First-principles data

Compound & Space group & Case & Theory & Remark & Calculated band gap [eV] & observed \\
\hline
Mg$_{2}$CdZnSe$_{4}$ & P-4m2 & +2% biaxial strain in the (110) plane, other dimensions held & LDA & - & 1.20 & - \\
FrInO$_{2}$ & I-42d & -2% uniaxial strain along [100] & DD-r2SCANH & - & 4.36 & - \\
Al2SSe2 & C2/m & - & HSE06 & - & 1.88 & - \\
Al2S3 & R-3 & - & HSE06 & - & 3.18 & Al2S3 (P61): band gap = 4.1 eV \\
SrAuAl$_{3}$ & I4mm & - & r²SCAN & - & 0.00 & - \\
Zn3Al3SbAs2Se3 & Cm & - & PBEsol+D3 & - & 0.98 & - \\
BeZnI$_{3}$Br & P1 & - & SCAN0 & - & 5.13 & - \\
InS (indium monosulfide) & Pnnm & -3.6% biaxial strain in the (100) plane & GLLB-SC & doubtful: the result may owe much to the strain of another method's geometry & 3.22 & unstrained InS (orthorhombic, Pnnm): band gap = 2.07 eV (4.2 K) \\